Calculated properties

clean a-Al2O3, ligand transfer O* + TiF4 → O-TiF3* + F*, which hands F to a top Al atom (originally bonded to 3 O), A = 1.11 nm² per surface cell / r2SCAN+rVV10 (remark: not checked against measurements; one patch of a glass that a learned potential made) / adsorption energy before reaction (negative if bound): -2.79 eV
clean AlN(0001) (2×2) Al-adatom surface, reaction Zn(C2H5)2(g) → ZnC2H5* + C2H5* (dissociative adsorption; ZnC2H5 goes to the Al adatom and C2H5 to the Al rest atom) at an adatom and the nearest rest atom (bare Al and bare Al), lateral cell size 1.00 nm² / rev-vdW-DF2//r2SCAN+rVV10 (remark: not checked against measurements) / reactant adsorption energy (negative if bound): -0.77 eV / reaction energy ΔEr with respect to the isolated reactants: -2.06 eV
F-terminated Si0.5Ge0.5(100)-(2×1) with one F per dimer atom, etch step (*Ge)(*Si)(*SiF)GeF + HF(g) → (*Ge)(*Si)GeF2 + *SiHF (HF breaking the Ge-Si dimer bond), bond cleavage at the Ge initially bound to F (1.75 Å), Si (2.40 Å), Si (2.47 Å) and Ge (2.44 Å), the broken bond being 2.47 Å long, 1.22 nm² cell / RPBE//r2SCAN+rVV10 (remark: not checked against measurements; one random arrangement of the alloy) / reactant adsorption energy (negative if bound): -0.12 eV / ΔE_rxn from isolated reactants to product: -0.22 eV
InN(0001) with adsorbed H, reaction GeH4(g) + H* → GeH3* + H2(g) (exchange with a surface group; the molecule's H atom bonds to the surface group's H atom, and the rest of the molecule stays on the surface) at a surface In atom, 0.75 ML H coverage, 1.30 nm² surface cell / ωB97M-V//r2SCAN+rVV10 (remark: not checked against measurements) / adsorption energy before reaction (negative if bound): -0.58 eV / reaction energy from separated reactants to separated products: -0.43 eV / reaction energy excluding product desorption (separated reactants to adsorbed products): -0.64 eV / desorption energy E_des (gaseous product): 0.21 eV
hydroxylated anatase TiO2(001) with 4.7×10¹⁴ cm⁻² terminal OH groups, reaction O-H* + TiCp2Cl2 → O-Ti(C5H5)2Cl* + HCl (first ligand exchange), lateral cell area of 1.28 nm² / ωB97M-V//r2SCAN+rVV10 (remark: not checked against measurements) / adsorption energy before reaction (negative if bound): -0.98 eV / reaction energy from separated reactants to separated products: -0.42 eV / reaction energy excluding product desorption (separated reactants to adsorbed products): -0.72 eV / desorption energy E_des (gaseous product): 0.30 eV
α-cristobalite SiO2(101) with 4.9 single silanols per nm², reaction O-InMe2* + tBuOH → O-InMe(OtBu)* + CH4 (co-reactant's ligand exchange; following O-H* + InMe3 → O-InMe2* + CH4; the grafted In is bonded to one O and one OH of the surface), 1.63 nm² cell / HSE06-D3(BJ)//r2SCAN+rVV10 (remark: not checked against measurements) / reactant adsorption energy (negative if bound): -1.06 eV / reaction energy from separated reactants to separated products: -1.04 eV / energy change on going from infinitely separated reactants to surface-bound products, before any desorb: -1.22 eV / desorption energy of the gaseous byproduct: 0.18 eV
fluorinated (111)-oriented slab of bixbyite In2O3 with 3.4 × 10¹⁴ fluorine atoms per cm², ligand transfer F* + HCOOH → HCOO* + HF, which hands HCOO to a top In atom (originally bonded to 3 O and 3 F), A = 1.78 nm² per surface cell / RPBE//r2SCAN+rVV10 (remark: not checked against measurements; the reagent may bind far more strongly at the surface's O) / adsorption energy before reaction (negative if bound): -0.12 eV
(-111)-oriented β-ZrF4 surface, ligand transfer F* + SiCl2(CH3)2 → Cl* + SiFCl(CH3)2, which hands Cl to a top Zr atom (originally bonded to 6 F), A = 1.80 nm² per surface cell / HSE06-D3(BJ)//r2SCAN+rVV10 (remark: not checked against measurements) / adsorption energy before reaction (negative if bound): -0.70 eV / reaction energy from the separated reactants to the separated products: -0.18 eV / E(adsorbed products) − E(separated reactants): -0.70 eV / desorption energy of the product molecule: 0.52 eV
NH2/NH-terminated β-Si3N4(0001) (6.0 NH2/nm², 6.0 NH/nm²), etch step (*N)2(*NH)Si(CH3) + H2O(g) → (*N)2(*NH)Si(OH) + CH4(g) (H2O replacing CH3), 1.50 nm² slab model / rev-vdW-DF2//r2SCAN+rVV10 (remark: not checked against measurements) / reactant adsorption energy (negative if bound): -0.47 eV / reaction energy from separated reactants to separated products: -1.50 eV / final-state energy relative to the separated reactants (products still adsorbed): -1.63 eV / desorption energy E_des of the volatile product: 0.13 eV
fluorinated wz-ZnO(10-10), 11.9 F nm⁻², ligand transfer F* + SiH2Cl2 → Cl* + SiH2FCl, which hands Cl to a top Zn atom (originally bonded to 4 F and 1 O), A = 1.34 nm² per surface cell / r2SCAN+rVV10 (remark: not checked against measurements; the surface is metastable, as it has a lower form) / adsorption energy before reaction (negative if bound): -0.55 eV / reaction energy from the separated reactants to the separated products: -0.99 eV / E(adsorbed products) − E(separated reactants): -1.63 eV / desorption energy of the product molecule: 0.63 eV
CoCl2(10-14) plus one CoCl2 unit, ligand transfer Cl* + HCOOH → HCOO* + HCl, which hands HCOO to the added Co atom (originally bonded to 4 Cl), A = 1.49 nm² per surface cell / r2SCAN+rVV10 (remark: not checked against measurements) / adsorption energy before reaction (negative if bound): -1.42 eV / reaction energy from the separated reactants to the separated products: -0.04 eV / E(adsorbed products) − E(separated reactants): -0.35 eV / desorption energy of the product molecule: 0.30 eV / energy of the separated products relative to the separated reactants, in the most stable surface configuration found: -0.20 eV
SnF4(001) facet, ligand transfer F* + Hacac → acac* + HF, which hands acac to a top Sn atom (originally bonded to 6 F), A = 1.65 nm² per surface cell / RPBE//r2SCAN+rVV10 (remark: not checked against measurements) / adsorption energy before reaction (negative if bound): -0.72 eV / reaction energy from the separated reactants to the separated products: 0.18 eV
H-terminated Ge(110) (one H per surface Ge atom), etch step (*Ge)(*GeH)2Ge• + CHF3(g) → (*Ge)(*GeH)2GeF + CHF2(g) (the dangling bond taking F from CHF3), 1.36 nm² slab model / r2SCAN+rVV10 (remark: not checked against measurements) / reactant adsorption energy (negative if bound): -0.18 eV / reaction energy from separated reactants to separated products: 0.55 eV / final-state energy relative to the separated reactants (products still adsorbed): 0.41 eV / desorption energy E_des of the volatile product: 0.14 eV
H-terminated Si(110) (one H per surface Si atom), etch step (*Si)(*SiH)2Si(CH3) + HF(g) → (*Si)(*SiH)SiF(CH3) + *SiH2 (HF breaking the Si-Si chain bond), 1.25 nm² slab model / HSE06-D3(BJ)//r2SCAN+rVV10 with a CCSD(T) cluster correction (remark: not checked against measurements) / reactant adsorption energy (negative if bound): -0.13 eV / ΔE_rxn from isolated reactants to product: 0.27 eV
monoclinic-phase HfO2(-111) with no adsorbates, reaction WF6 → WF5* + F* (dissociative adsorption), lateral cell area of 1.31 nm² / RPBE//r2SCAN+rVV10 (remark: not checked against measurements) / adsorption energy before reaction (negative if bound): -0.79 eV / energy of reaction, from isolated reactants to product: -0.98 eV / E(product, best site found) − E(separated reactants): -0.47 eV
clean GaAs(110), strained by +1.5% in its plane, reaction AsH3(g) → AsH2* + H* (dissociative adsorption; AsH2 goes to the Ga atom and H to the As atom) at two bonded surface atoms (bare Ga and bare As), 1.39 nm² cell / r2SCAN+rVV10 (remark: not checked against measurements) / adsorption energy before reaction (negative if bound): -0.66 eV / energy of reaction, from isolated reactants to product: -0.77 eV
clean GaSb(110) surface, reaction CCl4(g) → CCl3* + Cl* (dissociative adsorption; CCl3 goes to the Sb atom and Cl to the Ga atom) at two bonded surface atoms (bare Ga and bare Sb), lateral cell area of 1.58 nm² / HSE06-D3(BJ)//r2SCAN+rVV10 (remark: not checked against measurements) / adsorption energy before reaction (negative if bound): -0.56 eV / energy of reaction, from isolated reactants to product: -2.31 eV
adsorbate-free Ir(111), reaction TiCl4 → TiCl3* + Cl* (dissociative adsorption), lateral cell area of 1.02 nm² / r2SCAN+rVV10 (remark: not checked against measurements) / adsorption energy before reaction (negative if bound): -2.37 eV / energy of reaction, from isolated reactants to product: -2.20 eV / E(product, best site found) − E(separated reactants): -2.26 eV
InF3(01-12) facet, ligand transfer F* + Zn(CH3)2 → CH3* + ZnF(CH3), which hands CH3 to a top In atom (originally bonded to 6 F), A = 1.17 nm² per surface cell / HSE06-D3(BJ)//r2SCAN+rVV10 (remark: not checked against measurements) / adsorption energy before reaction (negative if bound): -0.30 eV / E(adsorbed products) − E(separated reactants): -1.29 eV / energy of the separated products relative to the separated reactants, in the most stable surface configuration found: 0.39 eV
AlOF in amorphous form, ligand transfer F* + B(CH3)3 → CH3* + BF(CH3)2, which hands CH3 to a top Al atom (originally bonded to 4 F and 2 O), A = 1.39 nm² per surface cell / ωB97M-V//r2SCAN+rVV10 (remark: not checked against measurements; one site of one small amorphous model; the starting site has a lower form) / adsorption energy before reaction (negative if bound): -0.50 eV / reaction energy from the separated reactants to the separated products: 0.65 eV / E(adsorbed products) − E(separated reactants): 0.84 eV
InSb (110) surface, otherwise clean, reaction PH3(g) + CH3* → PH2* + CH4(g) (exchange with a surface group; the molecule's H atom bonds to the surface group's C atom, and the rest of the molecule stays on the surface) at a surface In atom, with an H-terminated Sb neighbour, 1.80 nm² supercell / RPBE//r2SCAN+rVV10 (remark: not checked against measurements) / adsorption energy before reaction (negative if bound): -0.12 eV / reaction energy from separated reactants to separated products: -0.64 eV / reaction energy excluding product desorption (separated reactants to adsorbed products): -0.51 eV / desorption energy E_des (gaseous product): -0.13 eV
ZnF2(110) plus one ZnF2 unit, ligand transfer F* + SiHCl(CH3)2 → Cl* + SiHF(CH3)2, which hands Cl to the added Zn atom (originally bonded to 5 F), A = 1.65 nm² per surface cell / RPBE//r2SCAN+rVV10 (remark: not checked against measurements) / adsorption energy before reaction (negative if bound): -0.47 eV / E(adsorbed products) − E(separated reactants): -0.73 eV / energy of the separated products relative to the separated reactants, in the most stable surface configuration found: -0.66 eV
monoclinic ZrO2(001) hydroxylated to 7.5 bridging OH/nm², reaction O-AlMeCl* + H2O → O-AlCl(OH)* + CH4 (co-reactant's ligand exchange; following O-H* + AlMe2Cl → O-AlMeCl* + CH4; the grafted Al is bonded to two O and one OH of the surface), lateral cell size 1.07 nm² / rev-vdW-DF2//r2SCAN+rVV10 (remark: not checked against measurements) / reactant adsorption energy (negative if bound): -0.91 eV / reaction energy from separated reactants to separated products: -1.51 eV / energy of reaction ΔEr at the most favourable site studied (reactants and products both separated): -1.84 eV / energy change on going from infinitely separated reactants to surface-bound products, before any desorb: -1.73 eV / desorption energy of the gaseous byproduct: 0.22 eV
Cl-covered Ge(001)-2×1, reaction PH3(g) + Cl* → PH2* + HCl(g) (exchange with a surface group; the two bonds swap partners) at a surface Sn atom next to Ge, 2.56 nm² cell / rev-vdW-DF2//r2SCAN+rVV10 (remark: not checked against measurements) / adsorption energy before reaction (negative if bound): -0.25 eV / reaction energy from separated reactants to separated products: 0.14 eV / reaction energy excluding product desorption (separated reactants to adsorbed products): 0.09 eV / desorption energy E_des (gaseous product): 0.05 eV
clean GaN(11-20) surface, reaction C3H8(g) → CH(CH3)2* + H* (dissociative adsorption; CH(CH3)2 goes to the Ga atom and H to the N atom) at two bonded surface atoms (bare Ga and bare N), lateral cell size 1.14 nm² / rev-vdW-DF2//r2SCAN+rVV10 (remark: not checked against measurements) / reactant adsorption energy (negative if bound): -0.41 eV / reaction energy ΔEr with respect to the isolated reactants: -0.75 eV
HfF4 in amorphous form, ligand transfer F* + HBr → Br* + HF, which hands Br to a top Hf atom (originally bonded to 6 F), A = 1.39 nm² per surface cell / rev-vdW-DF2//r2SCAN+rVV10 (remark: not checked against measurements; one site of one small amorphous model) / adsorption energy before reaction (negative if bound): -0.37 eV / reaction energy from the separated reactants to the separated products: 0.22 eV / E(adsorbed products) − E(separated reactants): -0.16 eV / desorption energy of the product molecule: 0.38 eV
bare surface of amorphous InGaZnO4, reaction N2H4 → NHNH2* + H* (dissociative adsorption), lateral cell size 1.16 nm² / RPBE//r2SCAN+rVV10 (remark: not checked against measurements; one patch of a glass that a learned potential made) / reactant adsorption energy (negative if bound): -1.26 eV / reaction energy ΔEr with respect to the isolated reactants: -0.44 eV / E_product − E_separated reactants at the lowest-energy site found: -0.92 eV